{"formula": "N-covered Ni(111) surface (atomic N adlayer)", "case": "0.85 nm² cell", "xc": "rev-vdW-DF2", "remark": "at best metastable in rev-vdW-DF2; lies above a mixture of thinner and denser layers in rev-vdW-DF2", "Φ at 16.5 adsorbates per nm² [eV]": 7.35, "Bader net charge per adsorbed species (mean) at 16.5/nm² [e]": -0.54}
{"formula": "cubic NiAl", "sg": "Pm-3m", "case": "free-standing (100) slab, 0.72 nm thick,, 5 atomic layers, both faces Al-terminated, with 6.1 N atoms/nm² adsorbed in an ordered layer on the top face", "xc": "DFT-r2SCAN", "remark": "this method missed its lab check on elements' work functions", "electron work function W, mean of the top and bottom sides [eV]": 4.06}
{"formula": "initially bare TiN(100), after adsorbing 16.8 F per nm²", "case": "0.71 nm² cell", "xc": "r²SCAN+rVV10", "remark": "a rebuilt layer, which a real surface needn't reach; the slab may be too thin", "work function Φ [eV]": 5.76, "shift in work function (ΔΦ) caused by the surface modification [eV]": 2.96}
{"formula": "one Al adatom on freestanding intact graphene with the in-plane lattice expanded by 4% biaxially", "case": "where it lands, in a periodic sheet of 72 atoms", "xc": "r²SCAN+rVV10", "adatom-side work function [eV]": 3.85}
{"formula": "Cl-covered Ir(111) surface (atomic Cl adlayer)", "case": "1.03 nm² cell", "xc": "rev-vdW-DF2", "Φ at 4.8 adsorbates per nm² [eV]": 5.27, "Bader net charge per adsorbed species (mean) at 4.8/nm² [e]": -0.34, "Φ at 6.8 adsorbates per nm² [eV]": 5.58, "Bader net charge per adsorbed species (mean) at 6.8/nm² [e]": -0.33, "Φ at 7.8 adsorbates per nm² [eV]": 6.01, "Bader net charge per adsorbed species (mean) at 7.8/nm² [e]": -0.32}
{"formula": "pseudomorphic nickel on the bare (0001) surface of θ-phase TaN terminated by tantalum", "case": "3 monolayers", "xc": "r²SCAN+rVV10", "remark": "the slab's magnetism may be an artefact", "work function Φ [eV]": 4.42, "shortest distance between the first layer and substrate Ta atoms [Å]": 2.59, "Bader charge per atom in the first layer [e]": -0.42, "size of the outermost atomic layer's Hirshfeld spin moment, per atom [Bohr magnetons]": 1.02, "top-layer εd relative to EF [eV]": -1.76}
{"formula": "pseudomorphic Co on Ag(100)", "case": "2 monolayers", "xc": "r²SCAN+rVV10", "work function Φ [eV]": 4.02, "shortest distance between the first layer and substrate Ag atoms [Å]": 2.75, "Bader charge per atom in the first layer [e]": 0.04, "size of the outermost atomic layer's Hirshfeld spin moment, per atom [Bohr magnetons]": 2.10, "top-layer εd relative to EF [eV]": -1.94}
{"formula": "NH2 adlayer on the Ni/Si-terminated NiSi(010) surface (b < a < c)", "case": "1.16 nm² cell", "xc": "rev-vdW-DF2", "remark": "the surface itself rearranges", "Φ at 12.1 adsorbates per nm² [eV]": 2.58, "Bader net charge per adsorbed species (mean) at 12.1/nm² [e]": -0.73}
{"formula": "CH3C* on Hf/N-terminated HfN(100)", "case": "1.03 nm² cell", "xc": "rev-vdW-DF2", "remark": "the program warned about an electronic state", "Φ at 1.0 adsorbates per nm² [eV]": 2.94, "Bader net charge per adsorbed species (mean) at 1.0/nm² [e]": -0.59, "Φ at 1.9 adsorbates per nm² [eV]": 3.00, "Bader net charge per adsorbed species (mean) at 1.9/nm² [e]": -0.57, "Φ at 2.9 adsorbates per nm² [eV]": 3.03, "Bader net charge per adsorbed species (mean) at 2.9/nm² [e]": -0.57}
{"formula": "pseudomorphic Mo/Pd(110)", "case": "1 monolayer", "xc": "r²SCAN+rVV10", "remark": "the program warned about an electronic state; the slab's magnetism may be an artefact", "work function Φ [eV]": 4.15, "shortest distance between the first layer and substrate Pd atoms [Å]": 2.54, "Bader charge per atom in the first layer [e]": 0.62, "size of the outermost atomic layer's Hirshfeld spin moment, per atom [Bohr magnetons]": 0.05, "top-layer εd relative to EF [eV]": -0.46}
{"formula": "one Na atom on free-standing graphene with a divacancy whose 4 rim atoms are replaced by N", "case": "where it lands, in a periodic sheet of 70 atoms", "xc": "r²SCAN+rVV10", "adatom-side work function [eV]": 3.67}
{"formula": "an adlayer of SiH on Si-terminated NiSi2(111)", "case": "1.15 nm² cell", "xc": "rev-vdW-DF2", "remark": "the surface itself rearranges", "Φ at 7.8 adsorbates per nm² [eV]": 4.43, "Bader net charge per adsorbed species (mean) at 7.8/nm² [e]": 0.06}
{"formula": "PtAl", "sg": "P213", "case": "free-standing 1.72 nm thick (110) film, 30 atomic layers, both faces Al-terminated and cut 0.65 Å above the next Al/Pt layer", "xc": "RPBE on rescaled r²SCAN geometries", "remark": "this method missed its lab check on elements' work functions", "work function [eV]": 4.53}
{"formula": "H-covered Mo(321) surface (atomic H adlayer)", "case": "1.11 nm² cell", "xc": "rev-vdW-DF2", "Φ at 0.9 adsorbates per nm² [eV]": 4.55, "Bader net charge per adsorbed species (mean) at 0.9/nm² [e]": -0.46, "Φ at 2.7 adsorbates per nm² [eV]": 4.64, "Bader net charge per adsorbed species (mean) at 2.7/nm² [e]": -0.46, "Φ at 5.4 adsorbates per nm² [eV]": 4.88, "Bader net charge per adsorbed species (mean) at 5.4/nm² [e]": -0.44}
{"formula": "pseudomorphic cobalt on the bare (0001) surface of θ-phase TaN terminated by tantalum", "case": "1 monolayer", "xc": "r²SCAN+rVV10", "remark": "the slab's magnetism may be an artefact", "work function Φ [eV]": 3.83, "shortest distance between the first layer and substrate Ta atoms [Å]": 2.58, "Bader charge per atom in the first layer [e]": -0.36, "size of the outermost atomic layer's Hirshfeld spin moment, per atom [Bohr magnetons]": 1.73, "top-layer εd relative to EF [eV]": -1.54}
{"formula": "cubic RhAl", "sg": "Pm-3m", "case": "free-standing [111] NW (diameter 0.44 nm), 6 atoms per repeat, as Al3Rh3", "xc": "RPBE on rescaled r²SCAN geometries", "remark": "this method missed its lab check on elements' work functions", "work function [eV]": 4.57}
{"formula": "atomic O adlayer on Si-terminated NbSi2(10-12)", "case": "1.53 nm² cell", "xc": "rev-vdW-DF2", "Φ at 0.7 adsorbates per nm² [eV]": 4.93, "Bader net charge per adsorbed species (mean) at 0.7/nm² [e]": -1.41}
{"formula": "an adlayer of dmap on Al-terminated θ-CuAl2(001)", "case": "1.83 nm² cell, dmap: 1-dimethylamino-2-propoxide", "xc": "rev-vdW-DF2", "Φ at 2.2 adsorbates per nm² [eV]": 2.15, "Bader net charge per adsorbed species (mean) at 2.2/nm² [e]": -1.05, "Φ at 2.7 adsorbates per nm² [eV]": 2.32, "Bader net charge per adsorbed species (mean) at 2.7/nm² [e]": -1.00, "Φ at 3.8 adsorbates per nm² [eV]": 2.64, "Bader net charge per adsorbed species (mean) at 3.8/nm² [e]": -0.96}
{"formula": "single Sr atom on free-standing graphene with a mono-H-terminated divacancy (4 rim atoms, one H each)", "case": "where it lands, in a periodic sheet of 74 atoms", "xc": "r²SCAN+rVV10", "adatom-side work function [eV]": 2.93}
{"formula": "Al(100) surface carrying 3.1 adsorbed fluorine atoms per nm², with no termination before adsorption", "case": "1.27 nm² cell", "xc": "RPBE//r²SCAN+rVV10", "remark": "a rebuilt layer, which a real surface needn't reach; r2SCAN+rVV10 missed its lab check on level shifts", "work function Φ [eV]": 4.41, "shift in work function (ΔΦ) caused by the surface modification [eV]": 0.18}
{"formula": "initially bare Pt(111), after adsorbing 22.5 H per nm²", "case": "0.80 nm² cell", "xc": "rev-vdW-DF2//r²SCAN+rVV10", "remark": "a rebuilt layer, which a real surface needn't reach; r2SCAN+rVV10 missed its lab check on level shifts; r2SCAN+rVV10's magnetism here may be an artefact", "work function Φ [eV]": 4.97, "shift in work function (ΔΦ) caused by the surface modification [eV]": -0.96}
{"formula": "F/c-TaN(100) (cubic phase) with 1.3 F atoms nm⁻² adsorbed on the originally clean surface", "case": "0.77 nm² cell", "xc": "rev-vdW-DF2//r²SCAN+rVV10", "remark": "the starting surface has a lower form", "work function Φ [eV]": 4.10, "shift in work function (ΔΦ) caused by the surface modification [eV]": 0.59}
{"formula": "an adlayer of Cp on Si-terminated TiSi(210) (axes b < c < a)", "case": "1.95 nm² cell", "xc": "rev-vdW-DF2", "remark": "a forced packing, past saturation", "Φ at 4.6 adsorbates per nm² [eV]": 4.44, "Bader net charge per adsorbed species (mean) at 4.6/nm² [e]": -0.55}
{"formula": "pseudomorphic Ti/Ir(111)", "case": "2 monolayers", "xc": "r²SCAN+rVV10", "work function Φ [eV]": 4.39, "shortest distance between the first layer and substrate Ir atoms [Å]": 2.69, "size of the outermost atomic layer's Hirshfeld spin moment, per atom [Bohr magnetons]": 1.05, "top-layer εd relative to EF [eV]": 1.38}
{"formula": "hexagonal Ru", "sg": "P63/mmc", "case": "free-standing (10-10) slab, 3.05 nm thick,, 26 atomic layers, both faces Ru-terminated and cut 0.78 Å above the next layer", "xc": "DFT-r2SCAN", "remark": "this method missed its lab check on elements' work functions; magnetic here, unlike the bulk, perhaps spuriously", "work function [eV]": 4.77}
{"formula": "Al(CH3)* on Al/Sc-terminated Al3Sc(111)", "case": "1.16 nm² cell", "xc": "rev-vdW-DF2", "Φ at 0.9 adsorbates per nm² [eV]": 4.31, "Bader net charge per adsorbed species (mean) at 0.9/nm² [e]": 0.42, "Φ at 3.4 adsorbates per nm² [eV]": 4.17, "Bader net charge per adsorbed species (mean) at 3.4/nm² [e]": -0.05, "Φ at 5.2 adsorbates per nm² [eV]": 4.09, "Φ at 6.9 adsorbates per nm² [eV]": 4.04}
{"formula": "RuAl (110) surface, bare before adsorption, with 4.0 × 10¹⁴ Cl atoms/cm² adsorbed", "case": "1.00 nm² cell", "xc": "rev-vdW-DF2//r²SCAN+rVV10", "remark": "r2SCAN+rVV10 missed its lab check on level shifts; r2SCAN+rVV10's magnetism here may be an artefact", "work function Φ [eV]": 5.09, "shift in work function (ΔΦ) caused by the surface modification [eV]": 0.16}
{"formula": "CHC-covered Si-terminated (10-11) surface of hexagonal MoSi2", "case": "1.07 nm² cell", "xc": "rev-vdW-DF2", "remark": "lies above a mixture of thinner and denser layers in rev-vdW-DF2", "Φ at 5.6 adsorbates per nm² [eV]": 3.97, "Bader net charge per adsorbed species (mean) at 5.6/nm² [e]": -2.02}
{"formula": "TiSi2", "sg": "Fddd", "case": "free-standing 0.64 nm thick (001) film, with a the shortest axis and c the longest, 3 atomic layers, with 5.1 N atoms/nm² adsorbed in an ordered layer on the top face", "xc": "RPBE on rescaled r²SCAN geometries", "remark": "this method missed its lab check on elements' work functions", "electron work function W, mean of the top and bottom sides [eV]": 3.92}
{"formula": "AlF* on Rh(111)", "case": "1.01 nm² cell", "xc": "rev-vdW-DF2", "Φ at 1.0 adsorbates per nm² [eV]": 5.87, "Bader net charge per adsorbed species (mean) at 1.0/nm² [e]": 1.13, "Φ at 7.9 adsorbates per nm² [eV]": 4.46, "Bader net charge per adsorbed species (mean) at 7.9/nm² [e]": 1.14, "Φ at 8.9 adsorbates per nm² [eV]": 4.86, "Bader net charge per adsorbed species (mean) at 8.9/nm² [e]": 1.16}
{"formula": "adlayer of cod on Al/Ir-terminated IrAl(110)", "case": "1.02 nm² cell, cod: 1,5-cyclooctadiene", "xc": "rev-vdW-DF2", "remark": "a forced packing, past saturation", "Φ at 3.9 adsorbates per nm² [eV]": 3.53, "Bader net charge per adsorbed species (mean) at 3.9/nm² [e]": -0.24}
{"formula": "pseudomorphic Ti/Mo(100)", "case": "2 monolayers", "xc": "r²SCAN+rVV10", "remark": "the slab's magnetism may be an artefact", "work function Φ [eV]": 3.27, "shortest distance between the first layer and substrate Mo atoms [Å]": 2.74, "Bader charge per atom in the first layer [e]": 0.73, "size of the outermost atomic layer's Hirshfeld spin moment, per atom [Bohr magnetons]": 0.06, "top-layer εd relative to EF [eV]": 1.16}